Simulation summary

rev-vdW-DF2 gives substitutional N at one S site next to a vacant S site in the same S plane of freestanding single-layer 2H-MoS₂ (remark: not checked against measurements) a binding energy (positive if they attract) (between neutral defects) of 0.09 eV.
RPBE gives the aluminum vacancy in Al₃Cu₂ [P-3m1] (remark: not checked against measurements; its lowest form is Cu vacancy plus Cu on Al's site) a binding energy (positive if they attract) (Cu vacancy and Cu on Al's site) of 0.14 eV.
PBEsol predicts that Os-Al divacancy in AlOs [Pm-3m] (remark: not checked against measurements; its lowest form is 2 × Os vacancy plus Os on Al's site) has a binding energy (positive if they attract) (2 × Os vacancy and Os on Al's site) of 0.87 eV.
RPBE gives Ni on Al's site paired with one Al vacancy in NiAl₃ [Pnma] (remark: not checked against measurements; its lowest form is Ni vacancy plus 2 × Ni on Al's site) a binding energy (positive if they attract) (Ni vacancy and 2 × Ni on Al's site) of 0.79 eV.
RPBE predicts that Ni on Si's site paired with one Si vacancy in Ni₂Si [Pnma] (remark: not checked against measurements) has a binding energy (positive if they attract) (Si vacancy and Ni on Si's site) of -0.02 eV.
r2SCAN+rVV10 predicts that C on B's site beside C on N's site in free-standing monolayer h-BN (remark: not checked against measurements) has a binding energy (positive if they attract) (between neutral defects) of 4.00 eV.
RPBE predicts that Ti-Si divacancy in TiSi₂ [Cmcm] (remark: not checked against measurements) has a binding energy (positive if they attract) (Si vacancy and Ti vacancy) of -0.19 eV.
rev-vdW-DF2 predicts that the same-plane divacancy V_2Se in freestanding 1L-SnSe (puckered phase) (remark: not checked against measurements) has a binding energy (positive if they attract) (between neutral defects) of 0.10 eV.